Computed values

SiH2N(CH3)2 on the Si-terminated (111) surface of C54-phase TiSi2 by rev-vdW-DF2 -> closest N(ads)–Si(surf) contact 1.96 Å, closest Si(ads)–Ti(surf) contact 2.60 Å, shortest silicon-silicon bond from adsorbate to surface 2.79 Å, carbon–nitrogen bond length in the adsorbate 1.48 Å, nitrogen–silicon bond length in the adsorbate 1.92 Å, silicon–hydrogen bond length in the adsorbate 1.51 Å
SiO2 on the {0001} faces of 4H-SiC, added C atom (bonded to 1 C at 1.42 Å and 3 Si at 1.80 to 1.94 Å; 3.1 Å into the 4H-SiC from the interface at the Si face (0001) of 4H-SiC) at interstitial C (charge -1; spin moment 1 μB; 3.1 Å into the 4H-SiC from the interface at the Si face (0001) of 4H-SiC) in a stack by PBEsol ΔSCF on HSE06 geometries (remark: atoms' shifts narrowly missed their lab check; one small model of the interface) -> C 1s core-level shift in the initial-state approximation, relative to the average for atoms inside the 4H-SiC in the absence of the defect -0.95 eV, final-state contribution to the C 1s core-level shift relative to the mean line inside defect-free 4H-SiC -0.09 eV
gaseous Mo(MeCp)2, name: bis(methylcyclopentadienyl)molybdenum by ωB97M-V without VV10//ωB97X-D3(BJ) (remark: not checked against measurements) -> mean static electronic polarisability 24.3 Å³
defect complex of an oxygen vacancy and an added sulfur atom near the a-SiO2/a-InGaZnO4 heterointerface (model 2), within non-crystalline InGaZnO4, 0.5 Å from interface no. 1 by HSE06 (remark: one site in one model; includes a wider rearrangement of the stack; a lower structure may be missing; an unsure charge correction; not checked against measurements) -> energy released on binding a free S atom, with the Fermi level at the valence-band maximum of amorphous InGaZnO4 3.22 eV
gaseous Me2CO, name: acetone by binary-encounter-Bethe (BEB) theory on Hartree-Fock orbitals with an ωB97M-V threshold (remark: not checked against measurements) -> Maxwell-averaged electron ionisation rate coefficient ⟨σv⟩ at Te = 2 eV 1.3e-16 m³/s, Maxwell-averaged electron ionisation rate coefficient ⟨σv⟩ at Te = 3 eV 1.1e-15 m³/s, Maxwell-averaged electron ionisation rate coefficient ⟨σv⟩ at Te = 5 eV 8.2e-15 m³/s, Maxwell-averaged electron ionisation rate coefficient ⟨σv⟩ at Te = 10 eV 4.9e-14 m³/s
Al3Li [Pm-3m], 0.2 at.% excess Al by RPBE + transition-state theory with r2SCAN vibrations (remark: the same calculation in r2SCAN missed its lab check on diffusion in compounds; a lower path may exist) -> activation energy for net-transport (not tracer) diffusion of Li at 300 °C 1.72 eV, base-10 logarithm of the net-transport diffusion coefficient of lithium, as distinct from its tracer value, in cm²/s at 100 °C -22.7, base-10 logarithm of the net-transport diffusion coefficient of lithium, as distinct from its tracer value, in cm²/s at 300 °C -15.0, base-10 logarithm of the net-transport diffusion coefficient of lithium, as distinct from its tracer value, in cm²/s at 400 °C -12.8
gaseous Si(OtBu)⁻, triplet, anion of: (tert-butoxo)silicon by ωB97X-D3(BJ) -> internuclear separation R(Si–O) 1.745 Å
TiN (100), bare, reaction HfCp2Me2 → C12H15Hf* + H* (by C-H scission, with the H going to the surface's N; HfCp2Me2 = bis(cyclopentadienyl)dimethylhafnium), supercell area of 1.16 nm² by optB88-vdW//r2SCAN+rVV10 (remark: not checked against measurements) -> energy change of reaction from isolated reactants to adsorbed products -0.14 eV